RuW2N3 in Cm; HSE06; mean density of states in a window of roughly ±0.2 eV centred on E_F 0.205 states/eV per atom
CuBiS2 in Pnma; r2SCAN (remark: without LO-TO splitting); highest Γ-point phonon frequency 321 cm-1
Co2NbSi2 in I4/mmm; PBEsol; ρ(300 K) 13.3 micro-ohm cm
Ti2AlAg in P4/mmm; optB86b-vdW+SOC; mean density of states in a window of roughly ±0.2 eV centred on E_F 1.239 states/eV per atom
BiSbSe3 in Pmn21; SevenNet-0+D3(BJ) (machine-learned potential); mean atomic volume 26.7 Å^3/atom
RbLi2SbBr6 in R-3; PET-MAD-S 1.6 (machine-learned potential) (remark: without LO-TO splitting); highest Γ-point phonon frequency 252 cm-1
Sn2PdTeS4Se in P1; r2SCAN (remark: doubtful: it includes the strain energy of another functional's geometry); heat of formation -0.38 eV atom⁻¹
Ni7Cu in Fm-3m; PBEsol+SOC; net spin moment 0.48 μB/atom
Cs2Cd3Zr2S8 in P-1; PBEsol; minimum optical phonon frequency ω_min at the Γ point (imaginary modes negative) 18.78 cm-1; average ε_∞ 5.173; static refractive index n(0) averaged over directions 2.274
BeOsSn in I4mm; HSE06; electron effective mass 0.44 m₀
Ga3GeCN3 in Pm, at 3 GPa; HSE12; theoretical E_g (direct) 3.761 eV
SrCaSn in F-43m; RPA@r²SCAN; heat of formation -0.68 eV atom⁻¹
W2RuNi in Pmm2; SevenNet-l3i5 (machine-learned potential); minimum optical phonon frequency ω_min at the Γ point (imaginary modes negative) 42.07 cm-1
Zn3N2 in P-3m1; LDA+SOC; mean density of states in a window of roughly ±0.2 eV centred on E_F 0.035 states/eV per atom
Ca3Fe2O5 in Immm; r²SCAN+rVV10; heat of formation -2.49 eV atom⁻¹
Li2CaBr4 in C2/m; HSE06; theoretical E_g (direct) 5.759 eV